We ran PBEsol on r2SCAN geometries on Cr on W's site in W2C (P-31m) (remark: not checked against measurements) and found that its solution energy of Cr relative to bulk Cr and bulk W is 0.08 eV.

When the nitrogen-vacancy–fluorine complex near the interface of Al₂O₃-capped GaN(0001) (4.1 Å into the GaN from interface 1, the Ga face, (0001), of GaN against Al2O3) is calculated with r2SCAN (remark: one site in one model; not checked against measurements), the E_b(F) at constant q = +2 (vs. free F atom, E_b > 0 means bound) is 6.48 eV, the E_b(F) at constant q = +1 (vs. free F atom, E_b > 0 means bound) is 4.25 eV, the E_b(F) at constant q = 0 (vs. free F atom, E_b > 0 means bound) is 4.70 eV, the energy released on binding a free F atom when E_F lies at the top of the GaN valence band is 6.40 eV, the energy cost of removing the bound F as a free atom with E_F at mid-gap of GaN is 5.22 eV and the F removal energy referenced to the free atom at E_F = E_v + E_g of GaN (positive if bound) is 4.70 eV.

When gaseous SF4 (name: sulfur tetrafluoride) is calculated with binary-encounter-Bethe (BEB) theory on G0W0 levels//ωB97X-D3(BJ) (remark: not checked against measurements), the rate coefficient for ionization by electron impact (Maxwell–Boltzmann distribution, k_BT_e = 2 eV) is 2.1e-17 m³/s, the rate coefficient for ionization by electron impact (Maxwell–Boltzmann distribution, k_BT_e = 3 eV) is 3.2e-16 m³/s, the rate coefficient for ionization by electron impact (Maxwell–Boltzmann distribution, k_BT_e = 5 eV) is 3.6e-15 m³/s and the rate coefficient for ionization by electron impact (Maxwell–Boltzmann distribution, k_BT_e = 10 eV) is 2.9e-14 m³/s.

We ran ωB97M-V/SMD//B3LYP-D4 on Si–Si bond breaking by F⁻ attack on SiH(SiH₃)₂-SiH₃ in water (cluster model for Si) (2 further explicit waters, etchant at 1 mol/L, associative path) (remark: this method missed its lab check) and found that its gas-phase electronic energy term in the Gibbs free energy barrier ΔG‡ at 25 °C is -48.1 kJ mol⁻¹, its continuum solvation component of the Gibbs free energy barrier at 25 °C is 92.2 kJ mol⁻¹, its ZPE part of the Gibbs barrier (25 °C) is 1.3 kJ mol⁻¹, its thermal enthalpy term ΔH‡_therm of the Gibbs energy of activation at 25 °C is 1.5 kJ mol⁻¹ and its contribution of the entropy of activation to ΔG‡ at 25 °C (−TΔS‡) is 47.4 kJ mol⁻¹.

We ran r2SCAN on an O atom (bonded to 2 Ga and 1 Zn; 2.52 Å from the defect) at an O vacancy with one H 2.4 Å away (charge -1; as H on metal; the missing O was bonded to 3 Ga; the metals nearest to the vacant site are Ga at 1.5 Å, Ga at 1.7 Å, Ga at 2.1 Å, Ga at 3.1 Å and Zn at 3.4 Å) in amorphous Ga-Zn mixed oxide with a molar Ga-to-Zn ratio of 5:1 (remark: such values missed their lab check; a learned potential made the glass; metals trap two of the electrons) and found that its electric quadrupole coupling constant C_Q of the O-17 nucleus is 5.37 MHz and its asymmetry parameter η of the electric field gradient tensor is 0.73.

We ran HSE06 on a hydrogen interstitial defect next to a phosphorus substitutional on silicon in tetragonal zirconium(IV) silicate (I4₁/amd, No. 141) (charge -1, spin 1/2, about C1 symmetry, nucleus: Zr with 8 O at 2.20 to 2.36 Å, with the most spin) (remark: not checked against measurements; this charge is never the stable one) and found that its quadrupolar coupling constant of ⁹¹Zr is -48.2 MHz and its η_Q is 0.71.

When a surface Al atom (bonded to 4 N; 0.1 Å above the adsorbate-free surface's top heavy atom) beside reacted F2 (split into 2 × F (on Al)) on clean (101̄0) surface of AlN (coverage 1.08 per nm²) is calculated with HSE06 ΔSCF on r2SCAN+rVV10 geometries (remark: its lab check passed, but had no case like this; other products may be lower), the ΔBE(Al 2p3/2) vs. the substrate peak is 0.88 eV.

We ran PBEsol on interstitial Mo in MoSi2 (I4/mmm) (remark: the same calculation in r2SCAN missed its lab check on diffusion in compounds; its lowest form is Mo on Si's site plus Si interstitial; a lower path may exist; may not be converged with the cell's size) and found that its activation enthalpy of diffusion perpendicular to c, ΔH_f + ΔH_m, at stoichiometry and 300 °C is 9.79 eV and its activation energy for diffusion along c (formation + migration), stoichiometric crystal at 300 °C is 11.07 eV.